Computed values

Calculations on interstitial C next to interstitial O in diamond cubic Si (space group Fd-3m) (net spin 1 μB at charge +1 and 0 μB at charge 0) with DD-r2SCAN (remark: such values missed their lab check) yield a relaxation energy (charge +1, from the geometry of charge 0) of 0.10 eV, a Huang Rhys factor (charge +1, from the geometry of charge 0) of 2.6, an effective phonon energy (charge +1, along the +1/0 configuration coordinate) of 37 meV, a relaxation energy (charge 0, from the geometry of charge +1) of 0.10 eV, a Huang Rhys factor (charge 0, from the geometry of charge +1) of 2.6 and an effective phonon energy (charge 0, along the +1/0 configuration coordinate) of 38 meV.
With r2SCAN+rVV10, we obtain for a free-standing (001) film of 6 cation layers cut from β (C2/m) Ga2O3 (indexed on a 12.2 × 3.0 × 5.8 Å cell, at -2% biaxial strain, bare) (remark: not checked against measurements; the k-mesh can miss a band edge) an electron affinity (from the bulk band edge, mean of both faces) of 5.24 eV.
With a collision-limit estimate on PBE0-D3(BJ), we obtain for the gas-phase reaction [Sc(OiPr)3]2 → 2 Sc(OiPr)3 (remark: not checked against measurements) a log10 of an upper bound on the high-pressure rate constant in s⁻¹ (200 °C) of -7.8, a log10 of an upper bound on the high-pressure rate constant in s⁻¹ (300 °C) of -2.4 and a log10 of an upper bound on the high-pressure rate constant in s⁻¹ (400 °C) of 1.4.
With HISS, we obtain for (N2)_i in a-InZnO (In:Zn = 1:2) (at a site beside a void where it rests at charge 0 as an N2 molecule, with N bonded to Zn at 2.07 Å, and N bonded to In at 2.62 Å, Fermi level at the conduction band minimum, against N2 gas) (remark: a learned potential made the glass; not checked against measurements; without dispersion; one site in one model) a formation energy (charge 0) of 1.30 eV.
Calculations on CH3CHO* + O* → CH2CHO* + OH* on Mo(110) with harmonic transition-state theory on rev-vdW-DF2 (remark: this method missed its lab check on barriers) yield a log10 of the forward rate constant in s⁻¹ (200 °C, per site at unit coverages) of -1.0, a log10 of the forward rate constant in s⁻¹ (300 °C, per site at unit coverages) of 1.4, a log10 of the forward rate constant in s⁻¹ (400 °C, per site at unit coverages) of 3.0 and a log10 of the backward rate constant in s⁻¹ (300 °C, per site at unit coverages) of 6.9.
With r2SCAN+rVV10, we obtain for interstitial As in 3R-MoS2 (space group R3m) (remark: this charge state isn't settled) a Bader charge of the As atom (defect charge +1) of 0.70 e.
With B2GP-PLYP-D3(BJ)//ωB97X-D3(BJ), we obtain for dissociative electron ionisation of an isolated GeCl(OH) molecule giving neutral Ge(OH), Cl⁺ and 2 outgoing electrons (remark: not checked against measurements) a thermochemical threshold energy at 0 K of 17.14 eV.
Calculations on an O atom (bonded to 1 Ga and 2 Zn; 3.64 Å from the defect) at interstitial H (charge +1; as a hydroxyl; nearest metals Ga at 2.4 Å, In at 2.7 Å, Ga at 3.3 Å, Zn at 3.5 Å and Ga at 3.7 Å) in reduced-density amorphous InGaZnO4 (ρ = 4.75 g cm⁻³) with HSE06 on r2SCAN geometries (remark: such values missed their lab check; a learned potential made the glass) yield a quadrupole coupling C_Q of ¹⁷O of 4.76 MHz.
Calculations on atomic Hf adsorbed on the Al/Hf-terminated (111) facet of HfAl (structure type CrB) (ideal cut, lowest-energy termination) with DFT-PBEsol (remark: the same calculation in r2SCAN missed its lab check on pure metals' adatoms; its lowest form is Hf on Al's site plus Al adatom) yield a migration barrier (along [10-1]) of 1.06 eV, an activation energy of diffusion, formation plus migration (along [10-1], stoichiometric crystal at 300 °C) of 2.19 eV, a migration barrier counted from the lowest metastable state on its path (along [10-1]) of 0.76 eV and a saddle-point energy relative to the unreconstructed defect (along [10-1]) of 0.75 eV.
With harmonic transition-state theory on r2SCAN+rVV10//rev-vdW-DF2, we obtain for the reaction CH2CHCH* → CHCHCH* + H* on Hf/N-terminated HfN(100) (remark: the same calculation in rev-vdW-DF2 missed its lab check on barriers; the program warned about an electronic state) a log10 of the forward rate constant in s⁻¹ (200 °C) of 4.5, a log10 of the forward rate constant in s⁻¹ (300 °C) of 5.9, a log10 of the forward rate constant in s⁻¹ (400 °C) of 7.0 and a log10 of the backward rate constant in s⁻¹ (300 °C, per site at unit coverages) of 4.9.
With DFT-PBEsol, we obtain for tungsten (W) (space group Im-3m, #229) (in biaxial tension in (111), equal strains in the plane, free along its normal) (remark: not checked against measurements; in r2SCAN an instability sets in before the peak) an ideal biaxial strength (first peak of the true stress) of 52.3 GPa and an engineering biaxial strain at the peak stress of 20 %.
With rev-vdW-DF2, we obtain for SiMe4 adsorbed on bare Rh(111) (coverage 1.01 per nm², intact) (remark: the same calculation in r2SCAN+rVV10 missed its lab check) an adsorption energy (negative if bound) of -0.49 eV.
With PBE0-D3(BJ) on r2SCAN+rVV10 geometries, we obtain for the reaction Si-CH3 + NH3 → Si-NH2 + CH4 of one molecule with one Si-CH3 bond in porous organosilicate glass (SiCOH) with a CH3:Si ratio of 2:3 (Si27C18O45H54 model) (at one 1.84 Å bond picked for a low transition state and for a low product, with the attacked Si bonded to 3 O and 1 C, and the leaving C to 3 H and 1 Si at angles of 111°, 111° and 111° to the bond) (remark: not checked against measurements; the glass is a bond-switching model) an energy of the molecule beside the bond before it reacts (relative to the free gas and the empty glass) of -0.38 eV.
Calculations on K solute at the Σ7(321)[-111] STGB of fcc Au (one solute atom per 0.95 nm²) with DFT-r2SCAN (remark: only its sign was checked against measurements) yield a Rice-Wang change in the work of separation per solute atom (negative if embrittling) (solute at its most stable site on either fracture surface) of -1.89 eV and a change in the work of separation per area (solute at its most stable site on either fracture surface) of -0.32 J/m².
Calculations on gaseous HfF2Cl2 (name: dichlorodifluorohafnium) with PBE0-D3(BJ)//ωB97X-D3(BJ) (remark: not checked against measurements) yield a vertical ionization energy of 11.93 eV, an adiabatic ionization energy of 11.40 eV, an adiabatic electron affinity of 0.82 eV and an anion vertical detachment energy of 2.37 eV.
With RPBE//rev-vdW-DF2, we obtain for the reaction CHCHC* → C2H2* + C* on Al-terminated θ-CuAl2(001) an activation barrier from the adsorbed reactant of 1.24 eV.
With HSE06 on r2SCAN geometries, we obtain for a Ga atom (bonded to 4 O; 2.61 Å from the defect) at interstitial H (charge -1; as a hydroxyl; nearest metals Ga at 2.5 Å, Ga at 2.6 Å, Ga at 2.6 Å, In at 2.7 Å and Ga at 3.4 Å) in non-crystalline In–Ga–Zn oxide with [In]:[Ga]:[Zn] = 1:2:1 (remark: such values missed their lab check; a learned potential made the glass; metals trap two of the electrons, and in HSE06 such forms are almost never as stable as charge +1; includes a lasting rearrangement of the glass) a quadrupole coupling C_Q of ⁷¹Ga of 21.5 MHz.
Calculations on the reaction Si2H6(g) + H* → SiH3* + SiH4(g) (exchange with a surface group; the molecule's Si atom gives one of its own H atoms to the leaving group, and takes the surface's) at a surface Si atom on Si(001)-(2×1)-H surface, one P atom located just below the surface reaction site (2.36 nm² cell) with transition-state theory on r2SCAN+rVV10 (remark: not checked against measurements) yield a log10 of the rate of crossing the barrier in s⁻¹ (from the gas at 1 Torr, per free site, 400 °C) of -9.8, a log10 of the rate of crossing the barrier in s⁻¹ (from the gas at 1 Torr, per free site, 600 °C) of -6.9, a log10 of the rate of crossing the barrier in s⁻¹ (from the gas at 1 Torr, per free site, 800 °C) of -5.1, a log10 of the rate of crossing the barrier in s⁻¹ (from the gas at 1 Torr, per free site, 1000 °C) of -3.8, a log10 of the rate constant of crossing the barrier in s⁻¹ (from the adsorbed state, 400 °C) of -1.2 and a log10 of the rate constant of crossing the barrier in s⁻¹ (from the adsorbed state, 600 °C) of 2.0.
Calculations on a free-standing (110) film of 8 cation layers cut from polar orthorhombic (Pca21) HfO2 (polar axis c, in-plane lattice relaxed, with areas as cut, bare) with r2SCAN+rVV10 (remark: not checked against measurements) yield a lower principal in-plane strain from the bulk's lattice (positive if tensile) of -0.62 %, a higher principal in-plane strain from the bulk's lattice (positive if tensile) of 1.20 % and an energy gained by relaxing the in-plane lattice of 5.3 meV per cation.
Calculations on tetragonal Hf0.5Zr0.5O2:Gd,Ta (P42/nmc, 12.5% Gd and 12.5% Ta relative to all cations) (stress-free, one quasi-random Hf12Zr12Gd4Ta4O64 cell) with DFT-r2SCAN (remark: not checked against measurements) yield a shortest edge of the pseudocubic cell of 5.120 Å, a middle edge of the pseudocubic cell of 5.130 Å and a longest edge of the pseudocubic cell of 5.223 Å.
With DFT-HSE06, we obtain for the complex formed by a B dopant on a C site and a N dopant on a C site in 4H-silicon carbide (4H polytype, charge +1, spin 1/2, on the hexagonal site of C and the quasi-cubic site of C, about C1 symmetry) a net spin on all the B atoms of 0.32 electrons, a net spin on all the C atoms of 0.47 electrons, a net spin on all the N atoms of 0.00 electrons and a net spin on all the Si atoms of 0.20 electrons.
With transition-state theory with Eckart tunneling on r2SCAN-D4//ωB97X-D3(BJ), we obtain for the gas-phase ligand exchange Pt(CH3)2(cod) + AlH3 → PtH(CH3)(cod) + AlH2(CH3) (cod: 1,5-cyclooctadiene) (remark: not checked against measurements; one step's saddle wasn't found in DFT; overstated, as the saddle lies below the reactants) a log10 of the rate constant in cm³ molecule⁻¹ s⁻¹ (100 °C, high-pressure limit) of -9.4, a log10 of the rate constant in cm³ molecule⁻¹ s⁻¹ (200 °C, high-pressure limit) of -9.4, a log10 of the rate constant in cm³ molecule⁻¹ s⁻¹ (300 °C, high-pressure limit) of -9.7 and a log10 of the rate constant in cm³ molecule⁻¹ s⁻¹ (400 °C, high-pressure limit) of -10.2.
Calculations on a pair of neutral He and Xe atoms in vacuum (lowest electronic state found, relative to the separate atoms) with scalar-relativistic LDA (remark: the same calculation in r2SCAN missed its lab check on noble gases' repulsion below 80 eV) yield an interaction energy (0.1 Å apart) of 7219.9 eV, an interaction energy (0.125 Å apart) of 5002.5 eV, an interaction energy (0.15 Å apart) of 3666.7 eV, an interaction energy (0.2 Å apart) of 2193.1 eV, an interaction energy (0.25 Å apart) of 1408.4 eV and an interaction energy (0.3 Å apart) of 942.8 eV.
With DFT-PBEsol, we obtain for the band of the antisymmetric C-H stretch of CH3 bonded to N (2 modes per cell) at the reacting site after the step Ge-H* + SiMe3(NMe2) → Ge-NMe2* + SiHMe3 on Ge(100)-(2×1), with one H on each dimer atom (1.3 nm² cell) (remark: the product may have lower forms) a mean length of the stretching bonds of 1.105 Å.